Relaxed structures from a DFT study of CN on S's site in free-standing monolayer 2H-WS2

They can include metastable forms and reference structures, such as a clean host or a free molecule. Learned potentials proposed many of the starting structures, and made any amorphous part.

A slab (CNS71W36, net moment 1 μB), relaxed in HSE06:
109
Lattice="18.9535 0 0 -9.4768 16.4142 0 0 0 19" pbc="T T F"
S -0.023 1.835 7.609
S 3.173 1.816 7.602
S 6.325 1.821 7.629
S 9.481 1.821 7.641
S 12.641 1.821 7.649
S 1.574 4.567 7.624
S 4.739 4.559 7.634
S 7.9 4.558 7.639
S 11.06 4.557 7.646
S -3.156 7.289 7.649
S 0.001 7.288 7.647
S 3.161 7.291 7.643
S 6.319 7.293 7.642
S 9.478 7.292 7.643
S 12.638 7.29 7.646
S -4.735 10.025 7.64
S -1.575 10.024 7.643
S 1.584 10.025 7.644
S 4.741 10.027 7.645
S 7.898 10.028 7.642
S 11.057 10.026 7.639
S -6.314 12.759 7.629
S -3.152 12.759 7.635
S 0.006 12.76 7.641
S 3.164 12.762 7.644
S 6.32 12.764 7.642
S 9.475 12.763 7.633
S -7.885 15.491 7.602
S -4.728 15.494 7.622
S -1.572 15.497 7.635
S 1.585 15.498 7.643
S 4.743 15.502 7.646
S 7.887 15.5 7.624
S 15.816 1.838 7.676
S -1.583 4.532 7.676
S 14.222 4.553 7.653
W 0.01 0 9.147
W 1.583 2.724 9.148
W 4.738 2.729 9.181
W 7.897 2.731 9.195
W 11.056 2.732 9.203
W 14.212 2.732 9.213
W -3.159 5.472 9.214
W 0.005 5.464 9.208
W 3.155 5.46 9.194
W 6.318 5.467 9.196
W 9.477 5.468 9.201
W 12.638 5.468 9.207
W -4.738 8.205 9.203
W -1.576 8.204 9.205
W 1.583 8.201 9.202
W 4.74 8.201 9.202
W 7.899 8.204 9.2
W 11.057 8.205 9.201
W -6.316 10.942 9.195
W -3.156 10.939 9.198
W 0.004 10.938 9.201
W 3.162 10.938 9.202
W 6.322 10.941 9.201
W 9.479 10.942 9.196
W -7.894 13.68 9.181
W -4.736 13.675 9.186
W -1.576 13.674 9.195
W 1.583 13.674 9.201
W 4.743 13.675 9.202
W 7.903 13.685 9.193
W -6.317 16.411 9.167
W -3.156 16.41 9.187
W 0.002 16.41 9.198
W 3.161 16.409 9.204
W 6.325 16.41 9.207
W -1.56 2.722 9.262
C 0.125 1.75 10.423
S 3.141 1.816 10.728
S 6.311 1.818 10.746
S 1.575 4.52 10.747
S 4.736 4.546 10.748
S -6.318 12.772 10.746
S 9.485 12.772 10.747
S -7.901 15.518 10.727
S -4.745 15.503 10.737
S 7.927 15.523 10.747
S 9.473 1.819 10.756
S 12.628 1.817 10.764
S 15.768 1.804 10.772
S -1.577 4.589 10.773
S 7.895 4.554 10.755
S 11.054 4.556 10.761
S 14.213 4.558 10.773
S -3.159 7.302 10.765
S 0.006 7.292 10.763
S 3.16 7.281 10.757
S 6.319 7.288 10.758
S 9.477 7.293 10.759
S 12.635 7.295 10.761
S -4.739 10.033 10.756
S -1.577 10.03 10.759
S 1.583 10.026 10.76
S 4.742 10.027 10.76
S 7.902 10.03 10.757
S 11.058 10.033 10.755
S -3.16 12.767 10.751
S 0.001 12.764 10.757
S 3.163 12.763 10.759
S 6.328 12.77 10.757
S -1.582 15.499 10.751
S 1.579 15.497 10.759
S 4.742 15.495 10.762
N -0.521 2.121 11.398

A slab (CNS71W36, charge +1), relaxed in rev-vdW-DF2:
109
Lattice="19.0394 0 0 -9.5197 16.4886 0 0 0 19" pbc="T T F"
S 3.211 1.803 7.773
S 6.366 1.824 7.784
S 9.528 1.829 7.79
S 12.695 1.831 7.805
S 1.58 4.627 7.773
S 4.775 4.589 7.773
S 7.951 4.585 7.782
S 11.121 4.587 7.802
S 14.295 4.586 7.834
S -3.173 7.31 7.844
S -0.015 7.323 7.826
S 3.176 7.35 7.784
S 6.36 7.341 7.782
S 9.535 7.337 7.8
S 12.703 7.331 7.824
S -4.764 10.074 7.835
S -1.599 10.067 7.826
S 1.576 10.076 7.802
S 4.761 10.085 7.79
S 7.946 10.086 7.803
S 11.114 10.084 7.824
S -6.362 12.834 7.845
S -3.187 12.818 7.826
S -0.012 12.818 7.808
S 3.167 12.823 7.798
S 6.347 12.826 7.805
S 9.532 12.835 7.834
S -4.772 15.562 7.826
S -1.593 15.563 7.802
S 1.583 15.568 7.798
S 4.76 15.572 7.808
S -0.02 1.82 7.864
S 15.877 1.839 7.851
S -1.592 4.534 7.878
S -7.976 15.592 7.879
S 7.945 15.579 7.851
W 1.678 2.801 9.339
W 3.173 0.01 9.404
W 6.349 0.003 9.379
W 9.516 -0.001 9.371
W 11.103 2.749 9.373
W 14.257 2.747 9.401
W 4.786 2.754 9.352
W 7.943 2.753 9.36
W 0.008 5.491 9.404
W 3.191 5.516 9.352
W 6.36 5.504 9.351
W 9.526 5.5 9.37
W 12.694 5.497 9.397
W 15.87 5.484 9.433
W -1.589 8.24 9.41
W 1.591 8.245 9.379
W 7.94 8.248 9.37
W 11.109 8.246 9.393
W 14.279 8.241 9.411
W 4.769 8.251 9.36
W -3.177 10.99 9.406
W -0.004 10.989 9.388
W 3.171 10.99 9.371
W 6.346 10.989 9.374
W 9.521 10.993 9.397
W 12.69 10.994 9.411
W -4.765 13.741 9.41
W -1.592 13.739 9.388
W 1.58 13.737 9.376
W 4.751 13.735 9.379
W 7.921 13.722 9.402
W 11.098 13.75 9.434
W 3.164 16.484 9.379
W 6.327 16.477 9.409
W 18.995 0.003 9.475
W 17.433 2.708 9.475
C 0.372 2.049 10.63
S 6.362 1.845 10.94
S 9.515 1.834 10.945
S 3.228 1.855 10.95
S 1.634 4.616 10.95
S 4.781 4.592 10.925
S 7.935 4.585 10.936
S 3.192 7.335 10.94
S 6.351 7.328 10.936
S 4.759 10.072 10.945
S 12.664 1.823 10.961
S 15.78 1.815 10.992
S -1.568 4.569 11.011
S 11.096 4.577 10.956
S 14.261 4.574 10.988
S -3.173 7.329 10.993
S 0.014 7.331 10.972
S 9.515 7.325 10.954
S 12.685 7.326 10.978
S -4.761 10.075 10.986
S -1.582 10.078 10.978
S 1.592 10.075 10.955
S 7.926 10.069 10.956
S 11.1 10.071 10.978
S -6.346 12.824 10.994
S -3.169 12.827 10.978
S 0 12.824 10.96
S 3.164 12.817 10.951
S 6.324 12.804 10.961
S 9.505 12.812 10.989
S 7.876 15.508 10.993
S -7.934 15.594 11.011
S -4.75 15.584 10.972
S -1.585 15.578 10.955
S 1.576 15.569 10.951
S 4.732 15.556 10.967
N -0.543 1.52 11.227

A slab (CNS71W36, charge -1, net moment 2 μB), relaxed in rev-vdW-DF2:
109
Lattice="19.0394 0 0 -9.5197 16.4886 0 0 0 19" pbc="T T F"
S 0 1.832 7.418
S 3.181 1.83 7.469
S 6.348 1.831 7.503
S 9.52 1.831 7.512
S 12.692 1.831 7.503
S 15.859 1.83 7.469
S -1.589 4.588 7.469
S 1.589 4.588 7.469
S 4.759 4.58 7.5
S 7.933 4.579 7.511
S 11.106 4.579 7.511
S 14.28 4.58 7.5
S -3.173 7.33 7.503
S 0 7.332 7.497
S 3.173 7.33 7.503
S 6.346 7.329 7.512
S 9.52 7.328 7.515
S 12.694 7.329 7.511
S -4.759 10.077 7.512
S -1.586 10.078 7.509
S 1.587 10.078 7.509
S 4.759 10.076 7.512
S 7.932 10.077 7.512
S 11.107 10.077 7.512
S -6.345 12.824 7.503
S -3.171 12.824 7.509
S 0 12.824 7.511
S 3.172 12.823 7.509
S 6.345 12.824 7.503
S 9.52 12.825 7.5
S -7.928 15.567 7.469
S -4.757 15.571 7.497
S -1.585 15.571 7.509
S 1.585 15.571 7.509
S 4.757 15.571 7.497
S 7.928 15.567 7.469
W 0 0.024 9.019
W -1.565 2.736 9.019
W 1.566 2.736 9.019
W 3.162 0.006 9.054
W 6.343 0 9.078
W 9.52 -0.001 9.085
W 12.696 0 9.078
W 15.878 0.006 9.054
W 4.748 2.743 9.067
W 7.929 2.746 9.084
W 11.11 2.746 9.084
W 14.292 2.743 9.067
W -3.163 5.488 9.067
W 0 5.483 9.054
W 3.163 5.488 9.067
W 6.342 5.494 9.082
W 9.52 5.494 9.088
W 12.698 5.494 9.082
W -4.756 8.242 9.084
W -1.585 8.242 9.078
W 1.585 8.242 9.078
W 4.756 8.242 9.084
W 7.932 8.245 9.088
W 11.108 8.245 9.088
W -6.346 10.997 9.084
W -3.172 10.993 9.085
W 0 10.992 9.085
W 3.172 10.993 9.085
W 6.347 10.997 9.084
W 9.52 10.998 9.082
W -4.761 13.743 9.078
W -1.587 13.741 9.085
W 1.587 13.741 9.085
W 4.761 13.743 9.078
W -7.934 13.754 9.067
W 7.935 13.753 9.067
C 0 1.832 10.334
S 3.128 1.836 10.628
S 15.911 1.836 10.628
S -1.568 4.539 10.628
S 1.568 4.539 10.628
S 4.744 4.571 10.646
S 14.295 4.571 10.646
S 0 7.307 10.644
S 9.52 12.843 10.646
S -7.959 15.61 10.628
S -4.778 15.583 10.644
S 4.778 15.583 10.644
S 7.959 15.61 10.628
S 6.33 1.831 10.652
S 9.52 1.832 10.659
S 12.709 1.832 10.652
S 7.928 4.578 10.659
S 11.112 4.578 10.659
S -3.165 7.314 10.652
S 3.165 7.314 10.652
S 6.342 7.325 10.659
S 9.52 7.328 10.662
S 12.698 7.325 10.659
S -4.76 10.076 10.659
S -1.586 10.071 10.658
S 1.586 10.071 10.658
S 4.76 10.076 10.659
S 7.934 10.082 10.66
S 11.106 10.082 10.659
S -6.354 12.839 10.652
S -3.177 12.828 10.658
S 0 12.824 10.66
S 3.177 12.828 10.659
S 6.354 12.839 10.653
S -1.592 15.574 10.658
S 1.592 15.574 10.658
N -0.001 1.833 11.582
